Simulation summary

Within r2SCAN+rVV10, an individual Fe adatom at the Pd(111) B-step with triangular microfacets (remark: the adatom is metastable, as it's lower once it enters or rearranges the surface; the slab's magnetism may be an artefact) is found to have a step-foot site energy referenced to the terrace of -0.973 eV.
An interstitial tungsten atom in m-HfO$_2$ (spin state with total moment 1 μB for defect charge +5 and 0 μB for defect charge +4) was studied in DFT-HSE06 (remark: the spin is unsure; an unsure charge correction; such values missed their lab check), where its emission linewidth at 0 K for electron capture by the +5 charge state equals 0.49 eV.